formula, symmetry, system, functional, remark, result
monoclinic CoFe(010) surface, P21/m, film thickness 16.0 Å, PBE, -, average DOS within approximately ±0.2 eV of the Fermi level 0.896 states/eV per atom; spin polarization near the Fermi level -66.83 %; maximum local spin moment 2.802 Bohr magnetons
α-SnO, P4/nmm, -, PBEsol, -, average DOS within approximately ±0.2 eV of the Fermi level 0.041 states/eV per atom
Hg, -, "(001) film, about 8 Å thick, with In for the outermost Hg", PBEsol, doubtful, average DOS within approximately ±0.2 eV of the Fermi level 0.549 states/eV per atom
monoclinic Sn3Ge(001) surface, C2/c, film thickness 7.9 Å, PBEsol, doubtful, average DOS within approximately ±0.2 eV of the Fermi level 0.466 states/eV per atom
bcc iron(111) surface, Im-3m, film thickness 12.1 Å, PBE, -, average DOS within approximately ±0.2 eV of the Fermi level 1.185 states/eV per atom; spin polarization near the Fermi level 18.73 %; maximum local spin moment 2.760 Bohr magnetons
Cu3Au-type Pt3Zn(111) surface, -, film thickness 8.9 Å, PBE, -, average DOS within approximately ±0.2 eV of the Fermi level 0.884 states/eV per atom
trigonal NiCo2Si6(11-20) surface, P-3m1, film thickness 5.6 Å, BLYP, -, average DOS within approximately ±0.2 eV of the Fermi level 0.528 states/eV per atom
MnNi2, -, "(110) film, about 8 Å thick, with Fe for the outermost Ni", WC, -, average DOS within approximately ±0.2 eV of the Fermi level 1.168 states/eV per atom; spin polarization near the Fermi level -42.00 %; maximum local spin moment 3.637 Bohr magnetons
orthorhombic Pb3GeSn2, Imm2, -, PBEsol+D3(BJ), -, average DOS within approximately ±0.2 eV of the Fermi level 0.185 states/eV per atom
PdCd3, -, "(111)-oriented slab, t ≈ 7 Å, outermost Cd atoms replaced with Hg", PBEsol+SOC, doubtful, average DOS within approximately ±0.2 eV of the Fermi level 0.382 states/eV per atom
orthorhombic Ni2InBi, Pmn21, -, PBEsol, -, average DOS within approximately ±0.2 eV of the Fermi level 0.599 states/eV per atom
hexagonal MoPI, P63mc, "two-dimensional crystal, number of layers: 1", PBE+D3(BJ), doubtful, average DOS within approximately ±0.2 eV of the Fermi level 0.530 states/eV per atom
monoclinic PtPdSi2(010) surface, P21/m, film thickness 7.1 Å, PBE, -, average DOS within approximately ±0.2 eV of the Fermi level 0.364 states/eV per atom
monoclinic TiPdSi2(010) surface, P21/m, film thickness 3.5 Å, vdW-DF-cx, -, average DOS within approximately ±0.2 eV of the Fermi level 0.748 states/eV per atom
tantalum carbide (TaC), -, "(001)-oriented slab, t ≈ 9 Å, outermost Ta atoms replaced with Hf", PBE, -, average DOS within approximately ±0.2 eV of the Fermi level 0.251 states/eV per atom
D024 HfPd3(0001) surface, -, film thickness 11.6 Å, r2SCAN, doubtful, average DOS within approximately ±0.2 eV of the Fermi level 0.207 states/eV per atom